Computed values

With WC, we obtain for Va_Pt^× in Mg-Pt-Ni-Al compound MgPtNiAl (space group F-43m, #216) (periodic cell with 32 atoms) a density of electronic states g(E) within roughly 0.4 eV on either side of the Fermi level of 0.443 states/eV per atom.
Calculations on ordered BiSe1.75S0.25 (space group Cm, #8) with r²SCAN+rVV10 (remark: doubtful: it includes the strain energy of another functional's geometry) yield an energy of mixing ΔE_mix (reference states: BiSe2 and BiS2, both in space group C2/m) of 2.772 meV atom⁻¹.
With HSE06, we obtain for Si_P in Zn2MnPN4 (space group Fmm2, #42) (sublattice concentration 1/4) (remark: doubtful) a total spin moment ms of the cell of 0.000 μB and a highest spin magnetic moment among all atomic sites of 3.792 μB.
With PBEsol, we obtain for Li_Zn (next to 2 Au, 6 Mg and 2 Zn) in Mg-Au-Zn compound Mg3Au2Zn4 (space group C2/m, #12) (sublattice concentration 1/16) a density of electronic states g(E) within roughly 0.4 eV on either side of the Fermi level of 0.289 states/eV per atom.
Calculations on a neutral Li-on-Cd antisite (next to 6 Li, 3 P and 1 Sb) in Li2Cd2PSb (space group R3m) (24-atom cell) with HSE06 yield a calculated widest band gap in the vicinity of the Fermi level of 0.699 eV and a calculated E_LUMO − E_HOMO of 0.000 eV.
Calculations on I_Se in ordered BeSe0.5Te0.5 (space group I-42d, #122) (sublattice concentration 1/16) with SevenNet-l3i5 (machine-learned potential) yield a substitution energy E_sub of 0.80 eV.
Calculations on the Pt-Ag compound Pt3Ag5 (space group P4/mmm, #123) with r²SCAN yield a density of electronic states g(E) within roughly 0.4 eV on either side of the Fermi level of 0.695 states/eV per atom.
Calculations on Ge_Ga in francium rubidium gallium fluoride (Fr2RbGaF6) (space group Fm-3m, #225) (sublattice concentration 1/4) with PBEsol (remark: doubtful: the cell isn't fully relaxed) yield a calculated widest band gap in the vicinity of the Fermi level of 4.244 eV and a calculated E_LUMO − E_HOMO of 0.000 eV.